DFT results

Q: What does DD-PBE0 on HSE06 geometries give for Sr on Hf's site next to a vacancy of O in monoclinic HfO2 [P21/c] (charge +1, spin 1/2, on the O site with 3 Hf at a mean 2.08 Å, about C1 symmetry, nucleus: O with 3 Hf at 2.05 to 2.19 Å, 2.38 Å from the atom with the most spin) (remark: this charge is never the stable one)?
A: The ¹⁷O hyperfine coupling (A_xx + A_yy + A_zz)/3 is -35.7 MHz, the anisotropic ¹⁷O hyperfine coupling constant b (A∥ = a + 2b) is -39.4 MHz, the ¹⁷O nuclear quadrupole coupling e²Qq/h is -3.77 MHz and the Voronoi atomic spin population ρ is 0.239 electrons.

Q: What does rev-vdW-DF2 give for the reaction SiH₂I₂* → SiH₂I* + I* on Ru/Si-terminated CsCl-type RuSi(110) precovered with 12.3 F per nm² (0.97 nm² cell) (remark: this method missed its lab check on clean surfaces' barriers; the surface itself rearranges; the layer rearranges into a lower form than its reference; an adsorbed state may be short-lived; it may split as it lands; the layer has a lower arrangement that the search missed; counts from the reactant's rearranged layer; the top may be too high, as its layer is in a higher form than the reactant's; may include a further rebuilding of the surface; only an estimate, as no saddle converged; further bonds break past the saddle)?
A: The reaction barrier measured from the adsorbed reactant is 1.53 eV.

Q: What does transition-state theory on RPBE with PBEsol's prefactor give for a single Cr atom adsorbed on Ru(101̄0) (remark: the same calculation in r2SCAN+rVV10 missed its lab check on barriers; the slab's magnetism may be an artefact)?
A: The surface-diffusion hop rate per path, second-lowest-barrier direction, 25 °C is 0.0040 s⁻¹, the surface-diffusion hop rate per path, second-lowest-barrier direction, 100 °C is 3.6 s⁻¹, the surface-diffusion hop rate per path, second-lowest-barrier direction, 250 °C is 8200 s⁻¹ and the surface-diffusion hop rate per path, second-lowest-barrier direction, 400 °C is 600000 s⁻¹.

Q: What does LDA on r2SCAN+rVV10 geometries give for an MFM capacitor at V = 0 (film: Pca21 ZrO₂ (001), both electrodes: W (110)) (8 cation planes thick, bcc W strained to fit the film, abrupt single-domain model, polarization counted from cubic fluorite, with 1 O added for each outermost cation at its top interface) (remark: not checked against measurements; such voltages were far off in lab checks, mostly with the wrong sign)?
A: The V_bi at D = 0 (top electron barrier minus bottom) is -0.11 V.

Q: What does r²SCAN give for vacancy-mediated Fe diffusion in ditungsten carbide (W₂C) [#162] (on W's site, paired with a vacancy of W) (remark: not checked against measurements; activation energies built on it missed their lab check)?
A: The activation energy for migration in the [001] direction is 2.65 eV, the upper bound on the 3D migration barrier is 2.77 eV and the highest transition-state energy among the impurity hops, referenced to the ground-state impurity–vacancy complex is 1.47 eV.

Task: estimate the r²SCAN result for the Cl-Sc pair (Cl_{O}–Sc_{Zr}) in baddeleyite (zirconia) (in its lowest form at each charge) (remark: not checked against measurements).
Answer: P_min (q = +2, E_F at VBM), lowest principal value of the elastic dipole tensor P_ij (P > 0 for expansion) 5.1 eV, intermediate principal double-force moment of the defect (elastic dipole, positive = expansive), charge +2, Fermi level at the top of the valence band 6.8 eV and elastic dipole tensor, max. principal value (q = +2, E_F at VBM, > 0 for expansion) 12.2 eV

Task: estimate the PBEsol ΔSCF on r2SCAN+rVV10 geometries result for an N atom (in C9H24HfN3; bonded to 2 C and Hf) of reacted Hf(NEtMe)4 (split into C9H24HfN3 (on Al and N) and C3H8N (on Al)) on pristine AlN (101̄0) facet (coverage 0.59 per nm²) (remark: not checked against measurements; other products may be lower).
Answer: N 1s core-level shift relative to N bonded to 2 C and one Hf in gas-phase Hf(NEtMe)4 0.14 eV

Q: What does HSE06 on r2SCAN geometries give for an O atom (bonded to 2 In and 2 Zn; 2.85 Å from the defect) at an O vacancy holding one H (charge +1; as H on metal; the missing O was bonded to 4 Zn; nearest metals Zn at 1.9 Å, Zn at 2.0 Å, Zn at 2.0 Å, Zn at 2.6 Å and In at 3.0 Å) in amorphous oxide of In and Zn in the atomic ratio 1:5 (remark: such values missed their lab check; a learned potential made the glass)?
A: The ¹⁷O QCC (C_Q) is 2.57 MHz.

Task: estimate the GGA-PBEsol result for Ta on Zr's site in rock-salt ZrN [Fm-3m] (remark: not checked against measurements).
Answer: isotropic elastic dipole (positive for lattice expansion) -5.3 eV

Q: What does PBEsol + spin-orbit coupling + Landauer transport give for Si at the Σ11 (332)[1-10] symmetric tilt grain boundary in bcc W (substituting for W, 1.06 solute atoms per nm²) (remark: the same calculation in r2SCAN missed its lab check on pure metals' clean boundaries; may not be converged)?
A: The added area-specific resistance vs. the undoped boundary is -0.38 fΩ m², the RA product is 1.58 fΩ m², the mean electron reflectivity is 55.5 % and the G/A (Landauer) is 0.3503 ×10¹⁵ S/m².

Q: What does LAK on r2SCAN geometries give for a Ga atom (with a share of the trapped electrons; neighbours O at 1.87, 1.89 and 1.96 Å; nearest metal Ga at 2.49 Å; 1.41 Å from the defect) at an O vacancy (charge 0; the missing O was bonded to 2 Ga; nearest metals Ga at 1.4 Å, Ga at 1.6 Å, Ga at 2.7 Å, Ga at 3.6 Å and Ga at 3.6 Å) in amorphous Ga₂O₃ (remark: such values missed their lab check; a learned potential made the glass)?
A: The nuclear quadrupole coupling constant C_Q of ⁷¹Ga is 25.1 MHz and the quadrupolar asymmetry is 0.63.

Q: What does B3LYP-D4/C-PCM give for transition state 2 of the Sn(OH)₃-OSn(OH)₃ + HF₂⁻ reaction in aqueous solution (Sn–O scission, cluster model of SnO₂) (2 further explicit waters, etchant at 1 mol/L, a path on which the metal first binds the new group; at this point: Sn-F forms)?
A: The length of the Sn–O bond to the leaving group is 2.134 angstrom, the imaginary-mode frequency ν_i (magnitude) is 86 cm^-1, the forming Sn–F bond distance is 3.002 angstrom and the ∠(forming bond, bond to LG) is 74 °.

Task: estimate the rev-vdW-DF2 result for an ordered monolayer of the sulfonic acid C12H26O3S (R-SO3H → RSO3* + H*, R = dodecyl, H* on a surface anion) on adsorbate-free RuO₂(110) (3.4 molecules per nm², 2 per cell) (remark: this kind of calculation missed its lab check; r2SCAN+rVV10's magnetism here may be an artefact; such changes were mostly too negative; without spin, though the layer may be magnetic).
Answer: work function difference (coated minus uncoated) -0.14 eV

Q: What does GGA-PBEsol give for tantalum substituting for copper at the coincidence interface between Al-terminated θ-CuAl₂(001) and O-terminated α-quartz SiO₂(0001) (one solute atom per 1.08 nm², matched at 3:5 surface cells, rotated by 15°, SiO2 strained by 3.5% and -0.4%) (remark: the same calculation in r2SCAN missed its lab check; an idealized interface, with no sites tried inside the SiO2; the partner has distorted; may depend strongly on the coverage; the conductor would break within itself first; the fracture surfaces are metastable; the bare oxygen-rich face may have a lower form)?
A: The change in Griffith work of interfacial separation per solute atom (Rice-Wang, negative if embrittling), solute on the CuAl₂ fracture surface is 0.31 eV.

Q: What does r²SCAN give for vacancy-mediated Cd diffusion in trinickel silicide (Ni₃Si) [#221] (on Ni's site, paired with a vacancy of Ni)?
A: The Bader atomic charge of cadmium in the transition-state configuration is 0.18 e, the μ(Cd) at the transition state is 0 μ_B, the transition-state relaxation volume is 8.1 Å3, the shortest Cd-Ni interatomic distance at the saddle point is 2.48 angstrom and the shortest Cd-Si interatomic distance at the saddle point is 2.65 angstrom.

Q: What does LDA on r2SCAN+rVV10 geometries give for a shorted capacitor of polar (Pca21) Hf0.5Zr0.5O2 (001) between RuAl(110) electrodes (8 cation planes thick, ordered alloy, CsCl-type RuAl strained to fit the film, abrupt single-domain model, polarization counted from cubic fluorite, with 1/2 O removed and 1/2 N added for each outermost cation at its top interface, polarized toward the top interface) (remark: the same calculation in HSE06 missed its lab check)?
A: The electron SBH at the interface on the tail side of the polarization vector is 1.32 eV, the n-type Schottky barrier with polarisation pointing towards the interface is 1.36 eV, the p-type Schottky barrier with polarisation pointing away from the interface is 2.67 eV and the hole barrier height for polarization directed toward the interface is 2.63 eV.

Task: estimate the optB86b-vdW on r2SCAN geometries result for vacancy-mediated Ti diffusion in tantalum diboride (TaB₂) [#191] (on Ta's site, paired with a vacancy of Ta) (remark: not checked against measurements).
Answer: solute–vacancy binding energy (positive = attractive) -0.02 eV

Task: estimate the harmonic transition-state theory on r2SCAN+rVV10//rev-vdW-DF2 result for the reaction Si2H6* + Cl* → SiH3SiH2* + HCl* on Ir(111) precovered with 7.8 Cl per nm² (1.03 nm² cell) (remark: the same calculation in rev-vdW-DF2 missed its lab check on clean surfaces' barriers; a bond is so stretched that an adsorbate may be little more than its pieces; the layer rearranges into a higher form than its reference, and a lower one may exist; the search may have missed a lower arrangement of the layer; no saddle was found on the path; may be too fast, as any rise to the separated fragments isn't counted).
Answer: log10(k_rev/s⁻¹) at 300 °C, per site at unit coverages 0.4

Q: What does GGA-PBEsol give for Zn at the metal/ceramic-type coincidence boundary joining Ir(111) to the Si-terminated (111) face of 3C-SiC (one solute atom per 0.77 nm², matched at 4:3 surface cells, rotated by 30°, SiC strained by 1.9% and 1.9%) (remark: not checked against measurements; an idealized interface, with no sites tried inside the SiC)?
A: The energy change on moving the solute from a substitutional site in bulk Ir to the most stable segregation site is -0.48 eV.

Q: What does r2SCAN+rVV10 give for an Ag substitutional on In in ordered In₀.₇₅Al₀.₂₅As [#215] (an ordered alloy) (remark: this charge state isn't settled)?
A: The shortest Ag–As separation, defect charge 0 is 2.55 angstrom and the Ag displacement from the ideal lattice site, charge state 0 is 0.03 angstrom.

Q: What does HSE06 ΔSCF on r2SCAN+rVV10 geometries give for an O atom (in C4H10AlO4; bonded to C and Al; accepting an H bond from O) of the adsorbed product of the step O-AlMe(OiPr)* + O3 → O-Al(OiPr)(OOOMe)* (earlier: AlMe2(OiPr) monomer binds at O-H and loses Me as CH4) on (0001)-oriented α-Al₂O₃ with its surface hydroxylated to 15.3 bridging OH per nm² (coverage 0.73 per nm²) (remark: not checked against measurements; the product may have lower forms)?
A: The chemical shift ΔE_b of the O 1s photoelectron line, taking O attached to C and Al in gas-phase AlMe₂(OiPr) as zero is -2.10 eV.

Task: estimate the HISS result for a Si dangling bond (backed by two Si and one Ge, a centre of the Pb family) with P in place of the Si near the interface of SiO₂ on biaxially strained Si₀.₇₅Ge₀.₂₅(001) (in-plane lattice constant of Si) (0.9 Å into the Si0.75Ge0.25 from interface 1) (remark: one site in one model; not checked against measurements).
Answer: passivation reaction energy (negative if exothermic) exchanging atoms with black P and Si (Fermi level at mid-gap of Si0.75Ge0.25) -1.61 eV

Q: What does r²SCAN give for an O vacancy with added 2 H near the interface of SiO2 on the polar faces of 4H-SiC (2.6 Å into the amorphous SiO2 from interface 1, the Si face, (0001), of 4H-SiC against SiO2) (remark: one site in one model; not checked against measurements)?
A: The passivation energy (negative if exothermic) relative to molecular H₂, for E_F at the 4H-SiC mid-gap is -0.52 eV.

Task: estimate the transition-state theory on r2SCAN+rVV10 result for one Kr atom in amorphous Si:H at 10 at.% H concentration (cell composition H₁₂Si₁₀₈) (at one cell's bottleneck, in a ring of 11 Si atoms, centred 1.74 Å from the nearest atom of the undisturbed glass, closest contact Kr to H 2.46 Å) (remark: not checked against measurements; a learned potential made the glass; bonds of the glass change; uncertain by an order of magnitude or more; a real film may be far more permeable).
Answer: log₁₀ gas permeability in mol·m/(m²·s·Pa), that cell, dilute limit, 25 °C -97.8, log₁₀ gas permeability in mol·m/(m²·s·Pa), that cell, dilute limit, 200 °C -67.0 and log₁₀ gas permeability in mol·m/(m²·s·Pa), that cell, dilute limit, 400 °C -51.4